Simulation summary

| Formula | Space group | Case | Functional | Electronic density of states near the Fermi level (within about 0.2 eV) [states/eV per atom] | Average vF [10⁵ m/s] |
|---|---|---|---|---|---|
| cubic Rh1 Ru3 | Pm-3m, No. 221 | +1% isotropic strain within the (110) plane | PBEsol+SOC | 0.972 | 6.089 |